Crystal & Space group & System & Method & ΔE$_f$ [eV] \\
\hline
Ge$_2$STe & No. 8 & $\mathrm{V_{Te}}^{0}$ defect, 36-atom cell, from the pure elements & DFT (PBE) & 2.1 \\